Calculated properties

Calculations on an In atom (neighbours O at 2.12, 2.14, 2.16, 2.17 and 2.17 Å; nearest metal In at 3.02 Å) in amorphous InGaZnO4 quenched at 270 K/ps (defect-free, quenched sample 2) with r2SCAN (remark: not checked against measurements; a learned potential made the glass) yield an initial-state In 1s binding-energy shift (relative to its element's mean in the defect-free film) of 0.25 eV.

Calculations on an In atom (bonded to 6 O; 2.59 Å from the defect) at interstitial H (charge -1; as a hydroxyl; nearest metals In at 2.6 Å, In at 2.6 Å, In at 2.7 Å, Ga at 2.8 Å and In at 2.8 Å) in amorphous 2:2:1 indium-gallium-zinc oxide with r2SCAN (remark: not checked against measurements; a learned potential made the glass; it may ionize in a larger cell; metals trap two of the electrons, and in HSE06 such forms are almost never as stable as charge +1; without the cell's charged background, about 0.2 eV higher per unit of positive charge; with the core hole its sign may differ) yield an initial-state In 1s binding-energy shift (relative to its element's mean in the defect-free film) of 0.10 eV and an initial-state In 1s binding-energy shift (relative to the same atom without the defect) of -0.22 eV.

Calculations on an In atom (bonded to 6 O; 2.90 Å from the defect) at interstitial H (charge -1; as a hydroxyl; nearest metals In at 2.6 Å, In at 2.7 Å, In at 2.8 Å, In at 2.9 Å and In at 3.0 Å) in amorphous In2O3 with r2SCAN (remark: not checked against measurements; a learned potential made the glass; metals trap two of the electrons, and in HSE06 such forms are almost never as stable as charge +1; includes a lasting rearrangement of the glass; without the cell's charged background, about 0.2 eV higher per unit of positive charge; with the core hole its sign may differ) yield an initial-state In 1s binding-energy shift (relative to its element's mean in the defect-free film) of -0.33 eV and an initial-state In 1s binding-energy shift (relative to the same atom without the defect) of -0.13 eV.

With r2SCAN, we obtain for an In atom (bonded to 6 O; 3.02 Å from the defect) at interstitial H (charge +1; as a hydroxyl; nearest metals In at 2.5 Å, In at 2.5 Å, In at 3.0 Å, In at 3.0 Å and In at 3.0 Å) in amorphous 5:1:3 indium-gallium-zinc oxide (remark: not checked against measurements; a learned potential made the glass; without the cell's charged background, about 0.2 eV higher per unit of positive charge; with the core hole its sign may differ) an initial-state In 1s binding-energy shift (relative to its element's mean in the defect-free film) of -0.22 eV and an initial-state In 1s binding-energy shift (relative to the same atom without the defect) of -0.01 eV.

Calculations on an In atom (bonded to 6 O; 2.89 Å from the defect) at interstitial H (charge -1; as H on metal; nearest metals In at 1.8 Å, In at 2.0 Å, In at 2.9 Å, In at 3.0 Å and Ga at 3.0 Å) in amorphous 4:1:1 indium-gallium-zinc oxide with r2SCAN (remark: not checked against measurements; a learned potential made the glass; usually not the lowest form at this charge; without the cell's charged background, about 0.2 eV higher per unit of positive charge; with the core hole its sign may differ) yield an initial-state In 1s binding-energy shift (relative to its element's mean in the defect-free film) of 0.13 eV and an initial-state In 1s binding-energy shift (relative to the same atom without the defect) of 0.11 eV.

With r2SCAN, we obtain for an In atom (bonded to 5 O; 3.31 Å from the defect) at interstitial H (charge -1; as a hydroxyl; nearest metals In at 2.7 Å, In at 2.7 Å, Ga at 2.9 Å, In at 3.0 Å and In at 3.0 Å) in amorphous indium-gallium oxide (1:1 In:Ga) (remark: not checked against measurements; a learned potential made the glass; metals trap two of the electrons, and in HSE06 such forms are almost never as stable as charge +1; without the cell's charged background, about 0.2 eV higher per unit of positive charge; with the core hole its sign may differ) an initial-state In 1s binding-energy shift (relative to its element's mean in the defect-free film) of -0.20 eV and an initial-state In 1s binding-energy shift (relative to the same atom without the defect) of -0.11 eV.

With r2SCAN, we obtain for an In atom (bonded to 6 O; 2.88 Å from the defect) at interstitial H (charge -1; as a hydroxyl; nearest metals Zn at 2.3 Å, Zn at 2.5 Å, In at 2.6 Å, In at 2.6 Å and In at 2.9 Å) in amorphous 3:1:2 indium-gallium-zinc oxide (remark: not checked against measurements; a learned potential made the glass; it may ionize in a larger cell; metals trap two of the electrons, and in HSE06 such forms are almost never as stable as charge +1; without the cell's charged background, about 0.2 eV higher per unit of positive charge; with the core hole its sign may differ) an initial-state In 1s binding-energy shift (relative to its element's mean in the defect-free film) of -0.16 eV and an initial-state In 1s binding-energy shift (relative to the same atom without the defect) of 0.21 eV.

Calculations on an In atom (bonded to 6 O; 3.69 Å from the defect) at an O vacancy (charge 0; the missing O was bonded to 2 In, 1 Ga and 1 Zn; nearest metals Zn at 1.4 Å, In at 2.3 Å, In at 2.4 Å, Ga at 2.4 Å and Zn at 3.5 Å) in amorphous 2:1:1 indium-gallium-zinc oxide with r2SCAN (remark: not checked against measurements; a learned potential made the glass; it may ionize in a larger cell; with the core hole its sign may differ) yield an initial-state In 1s binding-energy shift (relative to its element's mean in the defect-free film) of -0.08 eV and an initial-state In 1s binding-energy shift (relative to the same atom without the defect) of 0.21 eV.

Calculations on an In atom (bonded to 5 O; 3.37 Å from the defect) at an O vacancy (charge +2; the missing O was bonded to 2 In and 2 Zn; nearest metals In at 2.0 Å, Zn at 2.3 Å, Zn at 2.3 Å, In at 3.0 Å and Zn at 3.4 Å) in amorphous 3:1:1 indium-gallium-zinc oxide with r2SCAN (remark: not checked against measurements; a learned potential made the glass; includes a lasting rearrangement of the glass; without the cell's charged background, about 0.2 eV higher per unit of positive charge; with the core hole its sign may differ) yield an initial-state In 1s binding-energy shift (relative to its element's mean in the defect-free film) of -0.06 eV and an initial-state In 1s binding-energy shift (relative to the same atom without the defect) of -0.16 eV.

With r2SCAN, we obtain for an In atom (bonded to 4 O; to 5 O without the defect; 2.40 Å from the defect) at an O vacancy holding two H (charge 0; as two H on metals; the missing O was bonded to 2 In and 2 Zn; nearest metals Zn at 1.9 Å, Zn at 2.3 Å, In at 2.4 Å, In at 2.6 Å and Zn at 2.7 Å) in amorphous indium-zinc oxide (1:3 In:Zn) (remark: not checked against measurements; a learned potential made the glass; includes a lasting rearrangement of the glass; with the core hole its sign may differ) an initial-state In 1s binding-energy shift (relative to its element's mean in the defect-free film) of 0.09 eV and an initial-state In 1s binding-energy shift (relative to the same atom without the defect) of 0.21 eV.

Calculations on an In atom (neighbours O at 2.05, 2.09, 2.14, 2.18 and 2.32 Å; nearest metal Zn at 2.99 Å; 2.54 Å from the defect) at an O vacancy (charge +2; the missing O was bonded to 3 In and 1 Zn; nearest metals Zn at 2.1 Å, In at 2.2 Å, In at 2.5 Å, In at 2.7 Å and Zn at 3.4 Å) in amorphous indium-zinc oxide (1:1 In:Zn) with r2SCAN (remark: not checked against measurements; a learned potential made the glass; without the cell's charged background, about 0.2 eV higher per unit of positive charge; with the core hole its sign may differ) yield an initial-state In 1s binding-energy shift (relative to its element's mean in the defect-free film) of 0.36 eV and an initial-state In 1s binding-energy shift (relative to the same atom without the defect) of 0.47 eV.

With r2SCAN, we obtain for an In atom (bonded to 6 O; 3.55 Å from the defect) at an O vacancy (charge +2; the missing O was bonded to 1 In and 2 Ga; nearest metals Ga at 2.2 Å, In at 2.6 Å, Ga at 3.0 Å, Zn at 3.4 Å and In at 3.5 Å) in amorphous 1:3:2 indium-gallium-zinc oxide (remark: not checked against measurements; a learned potential made the glass; includes a lasting rearrangement of the glass; without the cell's charged background, about 0.2 eV higher per unit of positive charge; with the core hole its sign may differ) an initial-state In 1s binding-energy shift (relative to its element's mean in the defect-free film) of -0.06 eV and an initial-state In 1s binding-energy shift (relative to the same atom without the defect) of 0.00 eV.